Calculated properties

| Formula | Space group | Case | Method | Result |
|---|---|---|---|---|
| GaInSTe | Pm | +0.8% biaxial strain in the (001) plane | PBE | distance from Ga to its farthest first-shell neighbor 2.699 Å; out-of-plane strain normal to (001) -0.692 % |
| β-GaInO3 | - | -1% uniaxial strain along [010] | PBEsol | distance from Ga to its farthest first-shell neighbor 1.874 Å; mean ε_trans 0.324 % |
| GaInTe2 | I222 | -2% biaxial strain in the (010) plane | PBE | distance from Ga to its farthest first-shell neighbor 3.578 Å; out-of-plane strain normal to (010) 1.675 % |
| Al2Ga2N3P | Cm | +3.6% uniaxial strain along [010] | PBE | distance from Ga to its farthest first-shell neighbor 2.237 Å; mean ε_trans -0.898 % |
| Al3Ga2 | C2/m | -3.6% biaxial strain in the (001) plane | PBE | distance from Ga to its farthest first-shell neighbor 3.063 Å; out-of-plane strain normal to (001) 6.026 % |
| Ga | Cmce | - | PBE | distance from Ga to its farthest first-shell neighbor 2.811 Å |
| Ga2InP3 | Cm | +1.5% uniaxial strain along [100] | PBEsol | distance from Ga to its farthest first-shell neighbor 2.413 Å; mean ε_trans -0.378 % |
| In3GaSe4 | Cmmm | -1.5% uniaxial strain along [001] | r2SCAN | distance from Ga to its farthest first-shell neighbor 2.974 Å; mean ε_trans 0.525 % |
| GaInSe2 | I222 | - | PBEsol | distance from Ga to its farthest first-shell neighbor 3.375 Å |
| Ga2NiLa | Cmmm | +1.2% uniaxial strain along [010] | PBE | distance from Ga to its farthest first-shell neighbor 2.590 Å; mean ε_trans -0.329 % |
| Ga2Al2SbAs3 | Cm | +0.75% biaxial strain in the (010) plane | PBE | distance from Ga to its farthest first-shell neighbor 2.656 Å; out-of-plane strain normal to (010) -0.393 % |
| Ga2In2SeTe3 | Fmm2 | +2.4% biaxial strain in the (001) plane | PBE | distance from Ga to its farthest first-shell neighbor 2.699 Å |
| Ga3Al3NAs5 | Pmm2 | +0.8% biaxial strain in the (001) plane | PBE | distance from Ga to its farthest first-shell neighbor 2.467 Å; out-of-plane strain normal to (001) -0.752 % |
| CrB-type GaNd | - | -2% biaxial strain in the (010) plane | PBE | distance from Ga to its farthest first-shell neighbor 2.604 Å; out-of-plane strain normal to (010) 1.642 % |
| GaAl4P5 | Imm2 | at 0.5 GPa | PBEsol | distance from Ga to its farthest first-shell neighbor 2.358 Å; ΔV/V -0.566 % |
| InGa3As3Bi | Amm2 | at 4 GPa | PBEsol | distance from Ga to its farthest first-shell neighbor 2.642 Å; ΔV/V -5.906 % |